Computed values

CsHf(OH)5 (space group No. 8) by HSE06 hybrid DFT => theoretical band gap 6.44 eV
CsSn(CO3)F (space group No. 187) by DD-r2SCANH with spin-orbit coupling => theoretical band gap 4.80 eV
KMgBO3 (space group P213) by HSE06 hybrid DFT => theoretical band gap 6.23 eV
YI3 (space group No. 148) by an optimally tuned hybrid with spin-orbit coupling => theoretical band gap 4.57 eV